Computed values

Q: What does r2SCAN give for the (100) surface plane of Pd2In (space group Pnma) (5.6 Å film)?
A: The mean distance to the nearest neighbour is 2.707 Å, the distance between the film's outermost nuclei is 4.271 Å and the shortest distance between two atoms is 2.659 Å.

Task: estimate the HSE06 result for a neutral native calcium interstitial (Ca_i) in SrCa2Zn2Si2 (space group R-3m) (28-atom cell, from the pure elements) (remark: doubtful: it includes the strain energy of another functional's geometry).
Answer: formation energy 2.06 eV